According to DFT-PBEsol, an isolated Ir adatom at the A-type step (square microfacet) of Pd(111) (remark: the adatom is metastable, as it's lower once it enters or rearranges the surface; functionals disagree on its spin) has an E_step − E_terrace (adatom at the lower step edge) of -1.475 eV. At the RPBE level, an isolated Sn adatom at the A-type step (square microfacet) of Pt(111) shows an E_step − E_terrace (adatom at the lower step edge) of -0.568 eV. At the RPBE level, an isolated Au adatom at the A-type step (square microfacet) of Os(0001) shows an E_step − E_terrace (adatom at the lower step edge) of -0.701 eV. At the r2SCAN+rVV10 level, a single Ti adatom at a close-packed step of Al(100) (remark: the adatom is metastable, as it's lower once it enters or rearranges the surface) shows an E_step − E_terrace (adatom at the lower step edge) of -0.562 eV. At the DFT-PBEsol level, an isolated Bi adatom at the A-type step (square microfacet) of Re(0001) shows an E_step − E_terrace (adatom at the lower step edge) of -1.078 eV. At the DFT-PBEsol level, a single Au adatom at a close-packed step of Ta(110) shows an E_step − E_terrace (adatom at the lower step edge) of -0.330 eV. According to RPBE, an isolated Ag adatom at the A-type step (square microfacet) of Ni(111) has an E_step − E_terrace (adatom at the lower step edge) of -0.446 eV.